formula; space group; system; theory; result
ScGe3; Cmcm; neutral Ge vacancy (site 3 of 3), 32-atom cell; HISS; average DOS within approximately ±0.4 eV of the Fermi level 0.285 states/eV per atom
Nb3B2; P4/mbm; Pb substituting for Nb (12-fold site), 8.33% Pb; DFT-HSE06; average DOS within approximately ±0.4 eV of the Fermi level 0.292 states/eV per atom
PdNi6; I4/mmm; -; DFT-r2SCAN; "average DOS within approximately ±0.4 eV of the Fermi level 1.196 states/eV per atom; spin polarization near the Fermi level -74.09 %; maximum local spin moment 0.837 μB"
Ni2Al9; P21/c; -; SG4; average DOS within approximately ±0.4 eV of the Fermi level 0.332 states/eV per atom